When an O vacancy near the interface of SiO2 on relaxed Si0.25Ge0.75(001) (0.1 Å into the Si0.25Ge0.75 from interface 1, total charge 0, reaction: Si-Si + H2O → Si-OH + H-Si) is calculated with r2SCAN (remark: one path at one site in one model; not checked against measurements), the energy change from the isolated neutral site and gaseous H2O to the initial state is -0.10 eV, the ΔETS vs. neutral site + H2O(g) is 1.97 eV and the final-state energy relative to the isolated neutral site and gas-phase H2O is 0.16 eV. We ran HSE06 on r²SCAN geometries on an O atom (bonded to 2 In and 1 Zn; 3.94 Å from the defect) at an O vacancy (charge 0; the missing O was bonded to 1 In, 2 Ga and 1 Zn; nearest metals In at 1.7 Å, Ga at 2.0 Å, Zn at 2.1 Å, Ga at 2.2 Å and In at 3.7 Å) in amorphous In-Ga-Zn oxide (In:Ga:Zn = 3:1:2) (remark: such values missed their lab check; a learned potential made the glass; it may ionize in a larger cell) and found that its ¹⁷O C_Q is 4.53 MHz. We ran LDA on rescaled PBEsol geometries on the [1-10]-oriented step edge on the (110) face of cubic RuAl (#221) (unreconstructed, one layer high, from the vicinal (5 5 -1) surface with terraces 14.9 Å wide, second lowest-energy edge termination in PBEsol at midway chemical potentials, whose least coordinated atom is Ru with 7 neighbours, with 0.5 fewer Al atoms per period than the crystal and its terraces would have) (remark: the same calculation in r2SCAN+rVV10 missed its lab check) and found that its ledge energy per edge period with μ at the mean of its pure-element bounds is 1669 meV, its ledge energy per unit length at the centre of the chemical potential window set by the pure elements is 398.7 meV/Å, its step formation energy per period in the Ru-rich limit (μ_Ru of pure Ru) is 1355 meV and its step formation energy per period in the Al-rich limit (μ_Al of pure Al) is 1984 meV. We ran RPA+rSE@PBEsol//r²SCAN+rVV10 on SiMe3(NMe2) adsorbed on Si(100)-(2×1), with one H on each dimer atom (coverage 0.85 per nm², intact) (remark: not checked against measurements) and found that its adsorption energy E_ads (negative = exothermic) is -0.43 eV. We ran transition-state theory on rev-vdW-DF2//r²SCAN+rVV10 on the reaction Ru(EtCp)2 → C14H17Ru* + H* (by C-H scission, on the surface's metal atoms; Ru(EtCp)2 = bis(ethylcyclopentadienyl)ruthenium) on bare TiN(100) surface (1.16 nm² cell, gas at 10 Pa) (remark: this method missed its lab check on sticking probabilities; assumes that the H is carried off; crowded by its periodic images; its electronic state is in doubt) and found that its log10 of the site-normalised net rate (s⁻¹) at 150 °C, parallel reactions not considered is -5.3, its log10 of the site-normalised net rate (s⁻¹) at 250 °C, parallel reactions not considered is -4.5, its log10 of the site-normalised net rate (s⁻¹) at 350 °C, parallel reactions not considered is -3.9 and its log10 of the site-normalised net rate (s⁻¹) at 450 °C, parallel reactions not considered is -3.4. We ran HSE06 on r²SCAN geometries on an O atom (bonded to 2 Ga and 1 Zn; 3.90 Å from the defect) at an O vacancy (charge 0; the missing O was bonded to 2 Ga and 1 Zn; nearest metals Ga at 1.3 Å, Ga at 1.7 Å, Zn at 2.3 Å, Ga at 3.1 Å and Zn at 3.1 Å) in amorphous In-Ga-Zn-O (In:Ga:Zn = 1:3:6) (remark: such values missed their lab check; a learned potential made the glass) and found that its ¹⁷O C_Q is 5.99 MHz. When a slab model of the monoclinic ZrO2 (111) surface (P21/c, free-standing, 5 cation layers) (2×1 cell, bare) is calculated with one-shot HSE06 on r²SCAN+rVV10 orbitals and geometries (remark: not checked against measurements), the surface energy per unit area (mean of both faces) is 1.24 J m⁻² and the total energy relative to the bulk m-phase (P21/c) is 382.9 meV per cation. We ran harmonic transition-state theory on RPBE//rev-vdW-DF2 on the reaction W((CH3)3CN)* + O* → W(CH3C(CH2)(CH3)N)* + OH* on W(110) (remark: the barrier may be far too high, as the path may not begin at the reactant's lowest pose) and found that its common logarithm of the rate constant of the back reaction in s⁻¹ per site, at 300 °C and unit coverages is 3.5. When CCHCH2CHCCH2CH2CHO on Ru(0001) is calculated with r²SCAN+rVV10//rev-vdW-DF2 (remark: the same calculation in rev-vdW-DF2 missed its lab check), the formation energy relative to CH4(g), H2O(g) and H2(g) is 7.20 eV. When Pt2Al3 (amorphous) (melt-quenched, atoms at rest) is calculated with LDA + Kubo-Greenwood on PBEsol geometries (remark: the same calculation in r2SCAN missed its lab check on glasses; a learned potential made the glass), the residual (temperature-independent) part of the resistivity is 149 μΩ-cm. We ran HSE06 on r²SCAN geometries on an O atom (bonded to 1 In, 1 Ga and 1 Zn; to 2 In, 1 Ga and 1 Zn without the defect; 2.54 Å from the defect) at an O vacancy holding one H (charge -1; as H on metal; the missing O was bonded to 3 In and 1 Zn; nearest metals Zn at 1.6 Å, In at 2.0 Å, In at 2.3 Å, In at 2.5 Å and Ga at 3.6 Å) in amorphous InGaZnO4 (remark: such values missed their lab check; a learned potential made the glass; metals trap two of the electrons, and in HSE06 such forms are almost never as stable as charge +1) and found that its ¹⁷O C_Q is 4.87 MHz. When the reaction O-H* + Ru(tmm)(CO)3 → O-Ru(CO)3(tmm·H)* (Ru(tmm)(CO)3 = tricarbonyl(trimethylenemethane)ruthenium) at a full inhibitor layer of tris(dimethylamino)(methyl)silane (bound by SiMe(NMe2)3 + H* → SiC5H15N2* + C2H7N; 1.4 per nm²) on a-SiO2 slab with 4.1 surface OH per nm² (1.45 nm² cell, gas at 10 Pa) is calculated with transition-state theory on HSE06-D3(BJ)//r²SCAN+rVV10 (remark: not checked against measurements; from a constrained structure, not a true saddle; one patch of a glass that a learned potential made; the slab has a lower form; with estimated vibrations), the Arrhenius activation energy referenced to the adsorbed state at 250 °C is 1.53 eV, the lg(k/s⁻¹) for the reaction starting from the adsorbed state, 250 °C is -2.9, the log10 kr (reverse reaction, kr in s⁻¹) at 250 °C is 3.6 and the log10(forward TOF / s⁻¹) at 250 °C, without the back reaction is -10.6. We ran r²SCAN-D4//ωB97X-D3(BJ) on the gas-phase EI fragmentation HSCH2CH2SH + e⁻ → [CH2SH]⁺ + CH2SH + 2e⁻ (parent molecule: 1,2-ethanedithiol) (remark: not checked against measurements) and found that its thermochemical threshold Eth(0 K) is 10.63 eV. When the capture of a free electron by vapor-phase Ru(NH2)2 with dissociation to Ru(NH2)⁻ + NH2 is calculated with ωB97M-V//ωB97X-D3(BJ) (remark: not checked against measurements; a ground state's spin is unsure; spin-contaminated), the thermochemical threshold Eth(0 K) is 2.35 eV. We ran TASK on an S vacancy near the interface of amorphous SiO2 on monolayer MoS2 (1.5 Å into the monolayer MoS2 from interface 2, at a site bonded to 3 Mo) (remark: one site in one model; one charge is only metastable; a nearby site is lower; the defect moves or rebonds away from this site; not converged with the cell's size; a broken-symmetry spin state; the same calculation in HSE06 missed its lab check) and found that its (-1/-2) charge transition level above the VBM of monolayer MoS2 is 2.01 eV. When an O atom (bonded to 4 In at 2.13 to 2.24 Å) in non-crystalline In-Zn oxide of metal composition In:Zn = 2:1 (defect-free, quenched sample 2) is calculated with r2SCAN (remark: such values missed their lab check; a learned potential made the glass), the ¹⁷O C_Q is 2.14 MHz and the EFG asymmetry parameter η is 0.69.